Within PBEsol ΔSCF on r2SCAN+rVV10 geometries, a Mo atom (bonded to 5 Cl, and to 2 W of the surface) of intact adsorbed MoCl5 on bare W(110) (coverage 0.88 per nm²) (remark: not checked against measurements; may be in another magnetic state; at best metastable, as a reacted form is lower; less sure for a transition metal in a compound) is found to have a core-level Mo 3d5/2 binding-energy shift (relative to Mo bonded to 6 C in gaseous hexacarbonylmolybdenum, after adding the adsorbate-free surface's work function) of -1.94 eV. AlH(CH3)2Br* + TaBr4* → Al(CH3)2Br* + TaHBr4* on Al3Ta(110) (Al termination) was studied in r2SCAN+rVV10//rev-vdW-DF2 (remark: the same calculation in rev-vdW-DF2 missed its lab check; close to its periodic image, so may depend on the cell's size; the barrier may be too low, as DFT didn't follow the whole path; a much lower path may exist), where its activation barrier from the separately adsorbed reactants equals 1.92 eV. Within optB88-vdW//rev-vdW-DF2, IrF6 on the (111) surface of iridium precovered with 7.8 silicon atoms per nm² (lateral cell area: 1.03 nm²) (remark: the same calculation in rev-vdW-DF2 missed its lab check on clean surfaces; the surface itself rearranges; an adsorbed state may be short-lived; it may split as it lands; it binds differently on the clean surface) is found to have a change in adsorption energy from the clean surface (positive if weaker) of -2.19 eV. Within PBEsol ΔSCF on HSE06 geometries, an O atom (bonded to 2 Ge at 1.73 to 1.74 Å with an angle of 142°; 5.7 Å into the amorphous GeO2 from the interface) in a stack of GeO2 on Ge(111) (remark: atoms' shifts narrowly missed their lab check; one small model of the interface) is found to have a core-level O 1s binding-energy shift (relative to the mean line inside the amorphous GeO2) of -0.02 eV, an initial-state part of the O 1s shift (relative to the mean line inside the amorphous GeO2) of -0.03 eV and a final-state (screening) part of the O 1s shift (relative to the mean line inside the amorphous GeO2) of 0.01 eV.